DFT results

1. Al(001) on KBr(001) (rock salt structure): r²SCAN+rVV10 (remark: this method failed a lab check: a work of adhesion's change between two substrates) work of separation 0.23 J/m², work of adhesion (at most twice the metal's surface energy) 0.23 J/m², contact angle 144 degrees
2. tetragonal MnIr(101)/oP10-CrB4(001) interface: r²SCAN+rVV10 work of separation 5.10 J/m², shortest distance across 2.15 Å, contact potential 0.10 eV
3. orthorhombic GeS(001)/cubic CdTe(110) interface: r²SCAN+rVV10 work of separation 0.20 J/m², shortest distance across 2.75 Å, interface dipole 0.00 eV
4. tetragonal TiSb2(110)/zircon-type ZrSiO4(110) interface: r²SCAN+rVV10 (remark: this method failed a lab check: work of separation) work of separation 1.54 J/m²